Task: estimate the r2SCAN ΔSCF result for a Ga atom (with a share of the trapped electrons; neighbours O at 1.90, 1.91 and 1.95 Å; nearest metal In at 2.73 Å; 2.55 Å from the defect) at an O vacancy holding one H (charge -1; as H on metal; the missing O was bonded to 3 Ga; nearest metals Ga at 1.9 Å, Ga at 2.4 Å, Ga at 2.5 Å, Ga at 2.7 Å and Zn at 3.4 Å) in amorphous InGaZnO4 (cooled at 3 K/ps) (remark: not checked against measurements; a learned potential made the glass; it may ionize in a larger cell; metals trap two of the electrons, and in HSE06 such forms are almost never as stable as charge +1; without the cell's charged background, about 0.2 eV higher per unit of positive charge).
Answer: core-level Ga 2p binding-energy shift (relative to its element's mean in the defect-free film) -0.75 eV

Task: estimate the r2SCAN+rVV10 result for the etch step (*O)3SiBr + HF(g) + H2O(g) → (*O)3SiF + HBr(g) + H2O(g) (HF replacing Br, with H2O as the proton's relay) on α-cristobalite SiO2(101) with 4.9 single silanols per nm² (1.63 nm² cell) (remark: not checked against measurements).
Answer: co-adsorption energy of both molecules before reaction (negative if bound) -1.40 eV, reaction energy (from the separated reactants to the separated products) -0.59 eV, reaction energy (from the separated reactants to the adsorbed products, before desorption) -1.53 eV and desorption energy of both gaseous products 0.93 eV

Q: What does r2SCAN-D4//PBE0-D3(BJ) give for the gas-phase reaction GaMe → Ga + Me (remark: not checked against measurements)?
A: The bond dissociation enthalpy at 298 K is 245.3 kJ/mol.

Task: estimate the DLPNO-CCSD(T)/CBS//B3LYP-D4 plus ωB97M-V/SMD solvation result for the formation of BF(OH)2 and Si(OH)4 from HF and Si(OH)3(OB(OH)2) in an aqueous medium (1 M undissociated species in pure water, implicit solvent only) (remark: ωB97M-V favors borates' fluorination far too much, to judge by measurements; the continuum hydrates HF too weakly).
Answer: Gibbs energy of reaction at 25 °C -23.3 kJ/mol

Task: estimate the ωB97M-V//r2SCAN+rVV10 result for BH3 adsorbed on hydroxylated monoclinic ZrO2(-111), with 4.5 bridging OH per nm² (coverage 0.75 per nm², intact) (remark: not checked against measurements; counts from the monomer, though the vapour can be largely dimers; a bond of the surface opens).
Answer: adsorption energy (negative if bound) -2.16 eV

Q: What does B2GP-PLYP-D3(BJ)//ωB97X-D3(BJ) give for the gas-phase dissociation RhCl2(OH) → RhCl2 + OH (remark: not checked against measurements; a ground state's spin is unsure)?
A: The bond dissociation energy at 0 K is 2.40 eV.

Task: estimate the transition-state theory with Eckart tunneling on ωB97M-V//ωB97X-D3(BJ) result for the abstraction reaction Al(CH3)3 + OH → Al(CH2)(CH3)2 + H2O in the gas phase (remark: in ωB97M-V at 300 °C it's limited by collisions, so only an upper bound; overstated, as the saddle lies below the reactants; the pair may be trapped as a complex).
Answer: log10 of the reaction probability per collision (100 °C, high-pressure limit) 0.0, log10 of the reaction probability per collision (200 °C, high-pressure limit) 0.0, log10 of the reaction probability per collision (300 °C, high-pressure limit) 0.0 and log10 of the reaction probability per collision (400 °C, high-pressure limit) 0.0

Task: estimate the transition-state theory on r2SCAN+rVV10 result for the reaction Ta(NMe2)5 → Ta(NMe2)4* + NMe2* (Ta(NMe2)5 = pentakis(dimethylamido)tantalum) at a full inhibitor layer of (dimethylamino)trimethylsilane (bound by SiMe3(NMe2) → SiC5H14N* + ½ H2; 1.9 per nm²) on bare Ru(0001) (1.57 nm² cell, gas at 10 Pa) (remark: not checked against measurements; the inhibitors move aside, over an unknown barrier; with estimated vibrations).
Answer: log10 of the prefactor of the reaction from the adsorbed state in s⁻¹ (250 °C) 9.0 and log10 of the rate constant of the reaction from the adsorbed state in s⁻¹ (250 °C) -14.1

Q: What does r2SCAN meta-GGA give for a Ga atom (bonded to 4 O; 3.18 Å from the defect) at interstitial H (charge -1; as H on metal; nearest metals Ga at 1.5 Å, Ga at 2.5 Å, In at 2.5 Å, Ga at 3.0 Å and Ga at 3.2 Å) in amorphous In-Ga oxide (In:Ga = 1:5) (remark: such values missed their lab check; a learned potential made the glass; usually not the lowest form at this charge; includes a lasting rearrangement of the glass; the sign means little, as η is near 1)?
A: The quadrupole coupling C_Q of ⁷¹Ga is 13.1 MHz and the field-gradient asymmetry η is 0.97.

Task: estimate the r2SCAN meta-GGA result for Te on O's site in β-Ga2O3 (C2/m) (on the O site with 3 Ga neighbours at a mean 1.91 Å, net spin 1 μB at charge +5 and 0 μB at charge +4) (remark: it has rearranged away from the named sites; one charge is never the lowest (negative U); the same atoms are lower as another defect; an unsure charge correction; such values missed their lab check).
Answer: relaxation energy (charge +5, from the geometry of charge +4) 1.10 eV, Huang Rhys factor (charge +5, from the geometry of charge +4) 40, effective phonon energy (charge +5, along the +5/+4 configuration coordinate) 22 meV, relaxation energy (charge +4, from the geometry of charge +5) 1.20 eV, Huang Rhys factor (charge +4, from the geometry of charge +5) 47 and effective phonon energy (charge +4, along the +5/+4 configuration coordinate) 21 meV

Q: What does PBE0-D3(BJ) give for gaseous ZnCl2(NMe3)?
A: The Zn-Cl distance (centre to ligand) is 2.129 Å, the Zn-N distance (centre to ligand) is 2.111 Å, the intrinsic atomic orbital charge on the central Zn is 1.37 e and the Bader charge on the central Zn is 1.13 e.

Task: estimate the HSE06 hybrid DFT result for an O vacancy filled by one H in amorphous In-Ga-Zn oxide, In:Ga:Zn atomic ratio 2:1:2 (remark: a learned potential made the glass; not checked against measurements).
Answer: standard deviation over sites of the reaction energy per H of filling the vacancy from H2 gas (charge 0 when empty and +1 when filled, Fermi level at the conduction band minimum) 0.25 eV and standard deviation over sites of the reaction energy per H of filling the vacancy from H2 gas (charge +2 when empty and +1 when filled, Fermi level at the conduction band minimum) 0.54 eV

Task: estimate the B2GP-PLYP-D3(BJ)//ωB97X-D3(BJ) result for gaseous Ir(OMe) (name: methoxoiridium) (remark: not checked against measurements; spin-contaminated).
Answer: vertical electron affinity 1.17 eV

Q: What does r2SCAN+rVV10 give for a C atom (in CHF2; bonded to H and 2 F, and to O of the surface) of reacted CF2 (turned into CHF2 (with H from the slab, on O)) on Si(100)-(2×1) with every dimer capped by one OH and one H, the OH groups aligned on one side of the row (θ = 0.85 nm⁻²) (remark: other products may be lower)?
A: The bond length C-H is 1.09 Å, the shortest bond length C-F is 1.35 Å, the longest bond length C-F is 1.37 Å, the bond length C-O (to the surface) is 1.36 Å and the height above the adsorbate-free surface's top heavy atom is 0.9 Å.

Task: estimate the HSE06 hybrid DFT result for an Ir dopant on a Si site in alpha-silicon nitride (6c Wyckoff site, 4 N neighbors, mean distance 1.74 Å) (remark: spin-orbit coupling matters here, and is left out; less sure for a partly filled d or f shell; an unsure finite-size correction; the host's gap may be too narrow).
Answer: transition level above valence band (-4/-5) 5.44 eV and transition level below conduction band (-4/-5) 0.70 eV

Q: What does rev-vdW-DF2 give for an adsorbate layer of CHC on CoSi2(111) with Si termination (slab cell with a surface area of 1.12 nm²) (remark: not checked against measurements)?
A: The mean formation energy per adsorbate (0.9 per nm², against CH4(g) and H2(g)) is 3.26 eV, the mean formation energy per adsorbate (2.7 per nm², against CH4(g) and H2(g)) is 3.27 eV, the mean formation energy per adsorbate (3.6 per nm², against CH4(g) and H2(g)) is 3.29 eV, the mean formation energy per adsorbate (4.5 per nm², against CH4(g) and H2(g)) is 3.39 eV, the mean formation energy per adsorbate (5.4 per nm², against CH4(g) and H2(g)) is 3.51 eV and the mean formation energy per adsorbate (6.3 per nm², against CH4(g) and H2(g)) is 3.57 eV.

Task: estimate the rev-vdW-DF2//r2SCAN+rVV10 result for the removal of one surface atom as AlH3(g) on initially bare Al(100), after adsorbing 25.1 H per nm² (1.27 nm² cell) (remark: not checked against measurements; a rebuilt layer, which a real surface needn't reach; an upper bound).
Answer: removal energy (at the easiest site found, with any ligands taken from the surface) 1.64 eV

Task: estimate the rev-vdW-DF2 result for HfI4 adsorbed on TiN(111) with a full monolayer of O at the next N lattice sites and 1/3 ML H bonded to the O (adsorbed as the whole molecule, 1.08 per square nanometre) (remark: not checked against measurements; an idealized termination).
Answer: adsorption energy (negative if bound) -1.24 eV

Task: estimate the ωB97X-D3(BJ) result for the transition state for the gas-phase protolysis reaction AlH(CH3)2 + HI → AlH(CH3)I + CH4 (on the singlet potential energy surface).
Answer: magnitude of the imaginary frequency 551 cm-1 and total Hirshfeld charge on the first reactant's atoms -0.08 e

Task: estimate the HSE06 + Boltzmann transport with a constant mean free path result for MoSn2 (P6222, no. 180) (at the r2SCAN equilibrium geometry) (remark: the same calculation in r2SCAN missed its lab check; so anisotropic that a polycrystal's value can lie far from the mean).
Answer: ordinary weak-field Hall coefficient at 295 K (negative if electron-like) (field along a) 14.0 ×10⁻¹⁰ m³/C, ordinary weak-field Hall coefficient at 295 K (negative if electron-like) (field along c) -12.2 ×10⁻¹⁰ m³/C and ordinary weak-field Hall coefficient at 295 K (negative if electron-like) (averaged over directions) 5.26 ×10⁻¹⁰ m³/C

Task: estimate the r2SCAN meta-GGA result for Σ3 (112)[1-10] symmetric tilt grain boundary of CsCl-structured NiAl with substitutional Sn on Ni sites (1.24 solutes per nm² of boundary).
Answer: shortest Sn-Ni distance 2.48 Å, shortest Sn-Al distance 2.63 Å, Bader charge of the Sn solute -1.01 e and expansion normal to the boundary, relative to the clean one 0.09 Å

Task: estimate the r2SCAN-D4//ωB97X-D3(BJ) result for gaseous NiCl2(cod) (name: dichloro(1,5-cyclooctadiene)nickel) (remark: not checked against measurements; the double hybrid and the other functionals disagree).
Answer: anion vertical detachment energy 2.51 eV

Task: estimate the rev-vdW-DF2 result for the reaction Mo(C6H6)* + O* → Mo(cyclo[CCHCHCHCHCH])* + OH* on Mo(111).
Answer: C-H distance in the transition state (breaking bond) 1.45 Å, H-O distance in the transition state (forming bond) 1.24 Å, magnitude of the transition state's imaginary frequency (rigid slab) 1383 cm-1, net Bader charge on the adsorbate in the transition state -1.74 e and zero-point correction to the forward barrier -0.26 eV

Task: estimate the HSE06 + transition-state theory with a kT/h prefactor result for an N vacancy near the interface of Si3N4 on the polar faces of GaN (1.2 Å into the amorphous Si3N4 from interface 1, the Ga face, (0001), of GaN against Si3N4, total charge +2, reaction: H in the N vacancy → the vacancy + H on a nearby anion) (remark: one path at one site in one model; a higher saddle may be missing; more than one step, with one saddle converged; not checked against measurements).
Answer: log10 of the zero-point-corrected forward rate per second (at 125 °C) -20.2 and log10 of the zero-point-corrected forward rate per second (at 400 °C) -6.5